delta-FeAl<sub>3</sub>Si<sub>2</sub> [Pbcn], Ni substitutional on Fe (NiFe), 1 out of 4 by HSE06 (remark: doubtful) => substitution energy -0.80 eV
Chevrel-phase Mo<sub>6</sub>BiSe<sub>8</sub>, Br substitutional on Se (BrSe) (4-fold site), 1 out of 16 by r²SCAN+SOC (remark: doubtful: it includes the strain energy of another functional's geometry) => substitution energy -0.05 eV
Li<sub>2</sub>AlBS<sub>4</sub> [I-4], Be substitutional on B (BeB), 1 out of 8 by PBEsol => substitution energy 0.39 eV
MgHgZn<sub>2</sub>Se<sub>4</sub> [Cm], Ag substitutional on Hg (AgHg), 1 out of 4 by r²SCAN => substitution energy 0.87 eV
GaAl<sub>6</sub>P<sub>3</sub>As<sub>4</sub> [C2/m], Zn substitutional on Al (ZnAl) (next to 5 As and 1 P), 1 out of 18 by GAM (remark: doubtful: it includes the strain energy of another functional's geometry) => substitution energy -0.11 eV
Ca2Ir2GaSi [P4mm], Mg substituting for Ca (8-fold site), 1 in 8 by r²SCAN+SOC (remark: doubtful: it includes the strain energy of another functional's geometry) => substitution energy 0.70 eV
TlMo2O2Cl7 [P-1], Sb substituting for Mo (5-fold site), 1 in 8 by HSE06 (remark: doubtful: it includes the strain energy of another functional's geometry) => substitution energy 3.58 eV
EuRhAl4Si2 [P4/mmm], Ir substituting for Rh, 1 in 4 by MACE-MPA-0 (machine-learned potential) => substitution energy -0.13 eV
LaPd<sub>4</sub>Se<sub>2</sub> [P4<sub>2</sub>/mnm], Cl substitutional on Se (ClSe), 1 out of 8 by r²SCAN => substitution energy 0.53 eV
Sr2Fe3O3S2 [Pbam], Cl substituting for S, 1 in 8 by HSE06 => substitution energy 0.83 eV
orthorhombic CuGeO<sub>3</sub>, P substitutional on O (PO) (3-fold site), 1 out of 24 by rVV10 (remark: not the ground state; doubtful) => substitution energy 3.32 eV
Sc3AgIn2 [P-3m1], Au substituting for Ag, 1 in 6 by r²SCAN => substitution energy -0.98 eV
Ca<sub>2</sub>Au<sub>3</sub>Zn<sub>4</sub>Sn [C222], In substitutional on Au (InAu) (8-fold site), 1 out of 9 by WC (remark: doubtful: it includes the strain energy of another functional's geometry) => substitution energy 0.60 eV
Ru<sub>2</sub>GaB [C2/c], Pt substitutional on Ru (PtRu), 1 out of 12 by HSE06 (remark: doubtful: it includes the strain energy of another functional's geometry) => substitution energy 0.29 eV
LaAuSTe [Pbcm], Br substituting for S, 1 in 8 by HSE06 (remark: doubtful: it includes the strain energy of another functional's geometry) => substitution energy 0.90 eV
Sr<sub>4</sub>IrO<sub>6</sub> [R-3c], Cd substitutional on Ir (CdIr), 1 out of 4 by PBEsol => substitution energy 0.44 eV
Hf6PtGe2 [P31m], Au substituting for Pt, 1 in 6 by MACE-MPA-0 (machine-learned potential) => substitution energy 1.64 eV
alpha-Y, substitutional Ta dopant (TaY), 1 out of 36 by HSE06 => substitution energy 1.60 eV
cubic BaSi<sub>2</sub>, Ni substitutional on Si (NiSi), 1 out of 16 by r²SCAN => substitution energy -0.05 eV
HfPtSi [Pnma], Zn substitutional on Pt (ZnPt), 1 out of 8 by HSE06 => substitution energy 2.65 eV
SnSi4C5 [Cm], Ge substituting for Si (site 1 of 4), 1 in 12 by AM05 (remark: doubtful: it includes the strain energy of another functional's geometry) => substitution energy 1.38 eV
AgCuInGaSe<sub>4</sub> [I-4], Pb substitutional on Cu (PbCu), 1 out of 4 by PBEsol => substitution energy 1.14 eV
ScCuSnSe<sub>2</sub>Te [Cmcm], Ga substitutional on Sn (GaSn), 1 out of 6 by HSE06 => substitution energy 0.19 eV
Hf<sub>2</sub>ZrSiC<sub>4</sub> [P3m1], Al substitutional on Si (AlSi), 1 out of 4 by PBEsol (remark: doubtful) => substitution energy 0.40 eV
full-Heusler TiNi<sub>2</sub>Sn, Hf substitutional on Ti (HfTi), 1 out of 8 by optPBE-vdW => substitution energy -0.15 eV
CaGe2O5 [Pbam], Cr substituting for Ge (6-fold site), 1 in 8 by HSE06 => substitution energy -0.56 eV
In<sub>4</sub>AlP<sub>4</sub>As [I-4m2], Zn substitutional on Al (ZnAl), 1 out of 5 by PET-OMat-S (machine-learned potential) => substitution energy 0.84 eV
Ta2N [P-31m], Cd substituting for Ta, 1 in 18 by PBEsol => substitution energy 3.34 eV
SrIrZn<sub>2</sub> [R3m], Y substitutional on Sr (YSr), 1 out of 8 by r²SCAN => substitution energy -0.45 eV
Nb3Rh [Pm-3n], Co substituting for Nb, 1 in 24 by PET-OMat-S (machine-learned potential) => substitution energy 0.87 eV
Hf<sub>3</sub>Co<sub>2</sub>Cu [P4/mmm], Cd substitutional on Cu (CdCu), 1 out of 4 by BEEF-vdW (remark: doubtful: it includes the strain energy of another functional's geometry) => substitution energy 0.79 eV
In<sub>2</sub>SnS<sub>5</sub> [P1], Al substitutional on In (AlIn) (site 1 of 2), 1 out of 8 by LDA (remark: doubtful: it includes the strain energy of another functional's geometry) => substitution energy -1.34 eV